Computed values

* PdRb2Se2 (space group Immm, no. 71): HSEsol compression modulus 32 GPa
* C2Nb2V (space group P4/mbm, no. 127): PET-MAD-S 1.6 (machine-learned potential) compression modulus 240 GPa
* As4BiSb3Sc4Y4 (space group R3m, no. 160): PET-OMat-S (machine-learned potential) compression modulus 67 GPa
* B2C2Ca (space group I4/mcm, no. 140): PET-OMat-S (machine-learned potential) compression modulus 128 GPa
* BaCuSe2 (space group P4/nmm, no. 129): PBEsol compression modulus 52 GPa
* V3WZr2 (space group R-3m, no. 166): HSE06 compression modulus 175 GPa
* CaMgCu (space group Pbcm): r2SCAN compression modulus 41 GPa
* Al5CuIr4 (space group P4/mmm, no. 123): PBEsol compression modulus 218 GPa
* NiO6SbSr2 (space group Fm-3m, no. 225): PET-OMAD-S (machine-learned potential) compression modulus 154 GPa
* Li2CdSiTeSe3 (space group Cm): HSE06 compression modulus 35 GPa
* CdTe7Zn6 (space group R3m, no. 160): PBEsol compression modulus 49 GPa
* Al7P4SbAs2 (space group P1): PET-MAD-S 1.6 (machine-learned potential) compression modulus 70 GPa
* AgLi2NaRb4Te4 (space group I-42m, no. 121): r2SCAN compression modulus 20 GPa
* PdZrSb2 (space group P4/nmm): PET-OMAD-S (machine-learned potential) compression modulus 106 GPa
* Zr2ZnN (space group Cmcm): PET-MAD-S 1.6 (machine-learned potential) compression modulus 133 GPa
* Ga2In6SSeTe6 (space group P1, no. 1): PET-MAD-S 1.6 (machine-learned potential) compression modulus 38 GPa
* MgPdY (space group Pnma, no. 62): PBEsol compression modulus 77 GPa
* CuIr2Pd (space group F222, no. 22): PBEsol compression modulus 286 GPa
* MgRb2Se4Zn2 (space group C2/m, no. 12): PET-OMat-S (machine-learned potential) compression modulus 26 GPa
* AgAu2RbSe2 (space group C2/m, no. 12): SG4 compression modulus 12 GPa
* Co2Ni2PtRh3 (space group Cm, no. 8): PET-OMat-S (machine-learned potential) compression modulus 144 GPa
* Au3BrCl2Te6 (space group P1, no. 1): r²SCAN+D3(BJ) compression modulus 37 GPa
* Mo2Ti (space group I4/mmm, no. 139): PBEsol compression modulus 211 GPa
* La2Mg5Sc (space group I4/mmm, no. 139): MACE-MPA-0 (machine-learned potential) compression modulus 36 GPa